DFT results

formula	system	theory	remark	ruthenium 3d5/2 electron binding energy below the Fermi level after calibration against a single experimental peak [eV]	Ru 3d5/2 core-level shift with respect to the substrate line [eV]
Ru(0001), with a quarter layer of O in hcp hollows (2×2)	surface Ru atom (bonded to O and 9 Ru, and to C and Cr of the adsorbate; 1.0 Å below the adsorbate-free surface's top heavy atom; one of 2 alike) beside reacted Cr(CO)6 (split into C5CrO5 (on Ru) and CO (on Ru)), coverage 0.99 per nm²	RPBE ΔSCF on r2SCAN+rVV10 geometries	its lab check passed, but had no case like this; other products may be lower	280.07	0.07